Simulation summary

1. Ta2Hf2O9 (Amm2): r²SCAN density 7.90 g/cm³, energy above competing phases 25 meV/atom, cohesive energy 7.56 eV/atom
2. Nb4C3O2 (R-3m): GGA-PBEsol logarithmic mean energy of the phonons that couple 25.8 meV, London penetration depth without defects 80 nm, coherence length without defects 16 nm, spread of the superconducting gap over the Fermi surface 27 %, product of λ and the phonons' mean square energy 1282 meV²
3. AlGa4As5 (I-4): r²SCAN net magnetic moment 0.00 μB/atom
4. LuLi3At6 (C2): r2SCAN+rVV10 volume 35.3 Å³/atom